Calculated properties

Crystal & Symmetry & System & Theory & Result \\
\hline
orthorhombic SiS2 & Ibam & - & HSE06+D3 & G$_H$ 6.94 GPa; polycrystalline Young's modulus (Hill) 17.72 GPa; Voigt-Reuss-Hill Poisson ratio ν$_{VRH}$ 0.277 \\
Cr4 Hf1 Ta1 & F-43m & - & MACE-MPA-0 (machine-learned potential) & G$_H$ 71.85 GPa; polycrystalline Young's modulus (Hill) 192.9 GPa; elastic stiffness constant C$_{11}$ 282.2 GPa; elastic stiffness constant C$_{12}$ 165.4 GPa; elastic stiffness constant C$_{44}$ 82.50 GPa; highest phonon frequency at q = 0 for the cell used in the calculation 287.9 cm^-1 \\
Co3 Fe3 Ni2 & P2/c & superlattice with 2/2 periodicity & PET-OMat-S (machine-learned potential) & G$_H$ 63.03 GPa; polycrystalline Young's modulus (Hill) 168.1 GPa; Voigt-Reuss-Hill Poisson ratio ν$_{VRH}$ 0.333; polycrystalline P-wave velocity 5.418 km/s; isotropic aggregate V$_S$ 2.709 km/s; θ$_D$^el 404.9 K \\
Ge1 N1 Ti3 & Cmcm & - & SevenNet-0 (machine-learned potential) & G$_H$ 60.33 GPa; polycrystalline Young's modulus (Hill) 160.4 GPa; Voigt-Reuss-Hill Poisson ratio ν$_{VRH}$ 0.329; polycrystalline P-wave velocity 6.508 km/s; isotropic aggregate V$_S$ 3.283 km/s; θ$_D$^el 458.4 K \\
Ge1 Ir2 Nb1 Si1 Ti1 & P3m1 & superlattice with 1/1 periodicity & PBEsol & G$_H$ 100.9 GPa; polycrystalline Young's modulus (Hill) 264.9 GPa; highest phonon frequency at q = 0 for the cell used in the calculation 350.4 cm^-1; Voigt-Reuss-Hill Poisson ratio ν$_{VRH}$ 0.312; polycrystalline P-wave velocity 5.594 km/s; isotropic aggregate V$_S$ 2.923 km/s \\
Au2 Hf3 Ti3 & Pmmm & superlattice with 1/1 periodicity & PET-OMat-S (machine-learned potential) & G$_H$ 49.30 GPa; polycrystalline Young's modulus (Hill) 129.9 GPa; Voigt-Reuss-Hill Poisson ratio ν$_{VRH}$ 0.317; polycrystalline P-wave velocity 3.976 km/s; isotropic aggregate V$_S$ 2.057 km/s; θ$_D$^el 256.4 K \\
Pb2 S1 Se1 & R-3m & superlattice with 2/2 periodicity & r2SCAN & G$_H$ 30.70 GPa; polycrystalline Young's modulus (Hill) 77.55 GPa; Voigt-Reuss-Hill Poisson ratio ν$_{VRH}$ 0.263; polycrystalline P-wave velocity 3.504 km/s; isotropic aggregate V$_S$ 1.986 km/s; θ$_D$^el 216.4 K \\
Ir1 Nb1 Si1 & F-43m & - & LDA & G$_H$ 90.57 GPa; polycrystalline Young's modulus (Hill) 239.7 GPa; elastic stiffness constant C$_{11}$ 317.5 GPa; elastic stiffness constant C$_{12}$ 181.0 GPa; elastic stiffness constant C$_{44}$ 109.5 GPa; highest phonon frequency at q = 0 for the cell used in the calculation 291.4 cm^-1 \\
Co8 Cu2 Ta1 W1 & P-4m2 & superlattice with 1/1 periodicity & PET-OMat-S (machine-learned potential) & G$_H$ 79.21 GPa; polycrystalline Young's modulus (Hill) 208.8 GPa; Voigt-Reuss-Hill Poisson ratio ν$_{VRH}$ 0.318; polycrystalline P-wave velocity 5.117 km/s; isotropic aggregate V$_S$ 2.643 km/s; θ$_D$^el 387.4 K \\
Co1 Ni1 Pd2 Pt2 & P2$_1$/m & superlattice with 2/2 periodicity & PET-OMat-S (machine-learned potential) & G$_H$ 73.19 GPa; polycrystalline Young's modulus (Hill) 193.5 GPa; Voigt-Reuss-Hill Poisson ratio ν$_{VRH}$ 0.322; polycrystalline P-wave velocity 4.429 km/s; isotropic aggregate V$_S$ 2.270 km/s; θ$_D$^el 313.8 K \\
Br4 Li1 Tl1 & C2/m & - & LDA & G$_H$ 11.17 GPa; polycrystalline Young's modulus (Hill) 28.79 GPa; highest phonon frequency at q = 0 for the cell used in the calculation 297.5 cm^-1; Voigt-Reuss-Hill Poisson ratio ν$_{VRH}$ 0.289 \\
Se2 Sr1 Te1 & P-42$_1$m & - & MACE-MPA-0 (machine-learned potential) & G$_H$ 11.74 GPa; polycrystalline Young's modulus (Hill) 31.16 GPa; elastic stiffness constant C$_{11}$ 46.82 GPa; elastic stiffness constant C$_{12}$ 34.30 GPa; elastic stiffness constant C$_{13}$ 13.52 GPa; elastic stiffness constant C$_{33}$ 55.95 GPa \\
Cr4 Ga1 & I4/m & - & PET-OMat-S (machine-learned potential) & G$_H$ 96.39 GPa; polycrystalline Young's modulus (Hill) 248.5 GPa; elastic stiffness constant C$_{11}$ 314.1 GPa; elastic stiffness constant C$_{12}$ 129.4 GPa; elastic stiffness constant C$_{13}$ 138.7 GPa; elastic stiffness constant C$_{33}$ 324.1 GPa \\
Ni3 Pt3 Ti4 & Amm2 & superlattice with 1/1 periodicity & EAM (force field) & G$_H$ 38.90 GPa; polycrystalline Young's modulus (Hill) 107.8 GPa; highest phonon frequency at q = 0 for the cell used in the calculation 291.9 cm^-1; Voigt-Reuss-Hill Poisson ratio ν$_{VRH}$ 0.386; polycrystalline P-wave velocity 4.397 km/s; isotropic aggregate V$_S$ 1.894 km/s \\
Ca2MgGa7 & P-4m2 & - & PET-OMat-S (machine-learned potential) & G$_H$ 19.89 GPa; polycrystalline Young's modulus (Hill) 52.39 GPa; elastic stiffness constant C$_{11}$ 71.01 GPa; elastic stiffness constant C$_{12}$ 39.17 GPa; elastic stiffness constant C$_{13}$ 28.30 GPa; elastic stiffness constant C$_{33}$ 97.01 GPa \\
Sc2Ir4SnGe & P4/nmm & 2 + 2 superlattice & PBEsol & G$_H$ 90.23 GPa; polycrystalline Young's modulus (Hill) 236.8 GPa; Voigt-Reuss-Hill Poisson ratio ν$_{VRH}$ 0.312; polycrystalline P-wave velocity 4.860 km/s; isotropic aggregate V$_S$ 2.540 km/s; θ$_D$^el 338.7 K \\